We ran r²SCAN on 1T-TiS2 (P-3m1) and found that its r2SCAN band gap without spin-orbit coupling is 0.14 eV. As measured, it has a band gap of 0.3 eV (CdI2 type, single crystal). We ran r²SCAN on Ag2InAsTe4 (I-4) and found that its r2SCAN band gap without spin-orbit coupling is 0.72 eV.